Calculated properties

When GeSi2N4 [R3m] (+3% uniaxial strain along [0001], other dimensions held) is calculated with GFN1-xTB (tight binding), the total energy per atom referenced to zero strain is 10.87 meV atom⁻¹ and the σ_uniaxial (tensile > 0) is 11.86 GPa.
When Ge1 Si2 [Cm] ((001)-plane biaxial strain: +1.5%) is calculated with PET-OMat-S (machine-learned potential), the total energy per atom referenced to zero strain is 4.331 meV atom⁻¹ and the average in-plane stress (tensile positive) is 2.156 GPa.
We ran PET-OMat-S (machine-learned potential) on α-cristobalite-like CO2 ((001)-plane biaxial strain: -1.2%) and found that its total energy per atom referenced to zero strain is 2.354 meV atom⁻¹ and its average in-plane stress (tensile positive) is -4.093 GPa.
We ran PBEsol on K1 La1 O6 Ru2 [Amm2] (+4.5% equibiaxial strain in (001), other strain components zero) and found that its total energy per atom referenced to zero strain is 63.17 meV atom⁻¹ and its average in-plane stress (tensile positive) is 16.89 GPa.